First-principles data

r²SCAN gives β-Zr (Im-3m) (at 0.5 GPa) a DOS within ~0.2 eV of EF of 1.751 states/eV per atom and a mean carrier speed at the Fermi energy of 4.123 10⁵ m/s.

GGA-PBE predicts that infinite-layer CuSrO2 has a DOS within ~0.2 eV of EF of 0.185 states/eV per atom and a mean carrier speed at the Fermi energy of 6.596 10⁵ m/s.